First-principles data

At the rev-vdW-DF2 on r2SCAN+rVV10 geometries level, the reaction C-C + HBr → C-Br + H-C of one molecule with one C-C bond in a-C:H with 36 at.% H (modeled as C96H54) (at one typical 1.57 Å bond, attacked C bonded to 1 H and 3 C, leaving C bonded to 4 C at 98°, 104° and 121° to the bond) (remark: barely checked against measurements; the glass is a bond-switching model; probably about 0.2 eV too low, to judge by coupled cluster on molecules; the highest of 2 saddles; the product is barely a minimum) shows an energy of the activated complex relative to the free gas and the bare glass of 4.05 eV and an activation energy relative to the molecule's lowest-energy state next to the bond of 2.64 eV.
At the r2SCAN ΔSCF on r2SCAN+rVV10 geometries level, a surface Zn atom (bonded to 3 O, and to C of the adsorbate; level with the adsorbate-free surface's top heavy atom) beside the adsorbed product of the step AlMe3 → AlMe2* + Me* on bare w-ZnO(10-10) (0.75 nm⁻² coverage) (remark: its lab check passed, but had no case like this; the product may have lower forms) shows a Zn 2p3/2 chemical shift referenced to the substrate's own Zn 2p3/2 line of 0.85 eV, a Zn 2p3/2 initial-state shift vs. the substrate line of 0.80 eV and a Zn 2p3/2 XPS shift due to final-state effects, measured from the substrate's own peak of 0.05 eV.
According to HSE06 on r2SCAN geometries, a Ga atom (bonded to 4 O; 3.81 Å from the defect) at an O vacancy holding two H (charge 0; as two H on metals; the missing O was bonded to 3 Ga; nearest metals Ga at 1.9 Å, Ga at 2.0 Å, Ga at 2.1 Å, Ga at 3.7 Å and Ga at 3.9 Å) in amorphous In-Ga oxide (In:Ga = 1:5) (remark: such values missed their lab check; a learned potential made the glass) has a ⁷¹Ga quadrupolar coupling constant C_Q of -15.2 MHz.
According to DFT (PBEsol), Mo_ads on the Mo/Si-terminated (103) surface of MoSi2 (C11b) (without surface reconstruction) (remark: the same calculation in r2SCAN missed its lab check on pure metals' adatoms; its lowest form is Mo on Si's site plus Si adatom; a lower path may exist; this ideal face wouldn't be stable in equilibrium) has a hopping barrier across [010] of 1.52 eV and a saddle-point energy E_sp for jumps transverse to [010], measured from the unreconstructed defect of 0.73 eV.
At the HSE06+D3(BJ) level, an O dangling bond (backed by one Al) near the interface of amorphous Al2O3 on monolayer MoS2 (0.3 Å into the a-Al2O3 from interface 2) (remark: one site in one model; a metastable level; a nearby site is lower; a lower state of another sort isn't counted; includes a wider rearrangement of the stack; the carrier is trapped on other atoms nearby; not converged with the cell's size; this method missed its lab check; includes rebonding) shows a ΔQ (0/-1) of 7.5 amu^½ Å.
At the r2SCAN+rVV10 level, a surface Co atom (bonded to 9 Co, and to N of the adsorbate; 0.2 Å above the adsorbate-free surface's top heavy atom) beside intact adsorbed HNMe2 on clean Co(0001) (1.19 nm⁻² coverage) shows a shortest Co-Co bond distance of 2.49 Å, an upper end of the Co–Co bond-length range of 2.55 Å and an interatomic distance of the Co-N bond (substrate to adsorbate) of 2.12 Å.
According to DLPNO-CCSD(T)/CBS//B3LYP-D4 plus ωB97M-V/SMD solvation, aqueous Si-B bond cleavage of SiF3-BH3⁻ (boron-doped silicon cluster model) by OH⁻ (extra explicit waters: 3, etchant: 1 M, mechanism: associative) (remark: this method missed its lab check; continuum solvation is poor at so high a charge) has a complexation free energy at 25 °C (reactant complex minus separated reactants) of 41.4 kJ/mol, a G_rel of the 1st TS (forming Si–O bond, 25 °C, zero at separated reactants) of 71.9 kJ/mol, a G_rel of the 1st intermediate (adduct, T = 25 °C, referenced to separated reactants) of 31.8 kJ/mol, a G_rel of the 2nd TS (H transfer, 25 °C, reference: reactants at infinite separation) of 119.6 kJ/mol, a relative free energy at 25 °C of the adduct formed as the second intermediate, with the sum of the isolated reactants set to zero of 19.9 kJ/mol and a free energy of the H-transfer transition state TS3 relative to the isolated reactants at 25 °C of 23.6 kJ/mol.
At the r2SCAN meta-GGA level, an O atom (neighbours Ga at 1.82 Å (which has 4 O), Ga at 1.84 Å (4 O), Zn at 2.09 Å (5 O)) in amorphous indium gallium zinc oxide with an atomic ratio of In:Ga:Zn = 2:3:1 (quenched structure 5, no defects) (remark: not checked against measurements; a learned potential made the glass) shows an O 1s XPS binding energy shift (initial-state approximation) referenced to the mean of all O sites in the defect-free film of 0.01 eV.
At the HSE06-D3(BJ)//r2SCAN+rVV10 level, the reaction N-H* + InCp → N-In* + CpH (first ligand exchange) on β-Si3N4(0001) with 6.0 NH2 and 6.0 NH per nm² (1.50 nm² cell) (remark: not checked against measurements) shows an energy of adsorption of the unreacted species (exothermic taken as negative) of -0.53 eV, a ΔE from infinitely separated reactants to infinitely separated products of 0.80 eV, an E(separated products) − E(separated reactants) at the best site found of 0.69 eV, a reaction energy ΔE_r before product desorption, referenced to the separated reactants of 0.31 eV and an E_des of the gas-phase product of 0.49 eV.
At the HSE06 on r2SCAN geometries level, an O atom (bonded to 3 In; 3.88 Å from the defect) at interstitial H (charge -1; as a hydroxyl; nearest metals In at 2.3 Å, In at 2.6 Å, In at 2.7 Å, In at 2.9 Å and In at 3.0 Å) in amorphous In2O3 (remark: such values missed their lab check; a learned potential made the glass; metals trap two of the electrons, and in HSE06 such forms are almost never as stable as charge +1; includes a lasting rearrangement of the glass; the sign means little, as η is near 1) shows a ¹⁷O quadrupole coupling constant (C_Q) of 4.25 MHz.
According to RPBE on r2SCAN+rVV10 geometries, one In atom on free-standing monolayer 1H-MoS2 with two S vacancies, one in each face and as close as they can be, at 2% biaxial tension (remark: the same calculation in r2SCAN+rVV10 missed its lab check) has an E_b at the lowest-energy site, relative to the free atom (positive = bound) of 1.88 eV, a ΔE_TS for atom permeation, referenced to the gas-phase atom of 1.39 eV, a most favorable site energy, adatom on the perfect sheet as reference of -0.90 eV and an energy at the through-sheet saddle point with respect to an adatom on the defect-free sheet of 2.36 eV.
According to BEEF-vdW on rev-vdW-DF2 geometries, an ordered monolayer of the carboxylic acid C12H22O2 (R-COOH → RCOO* + H*, R = undec-10-enyl, H* on a surface anion) on uncoated AlN(10-10) substrate (remark: this kind of calculation missed its lab check) has a SAM packing density with the lowest energy per adsorbate (2.59 vs 3.24 vs 4.32) of 3.24 molecules/nm².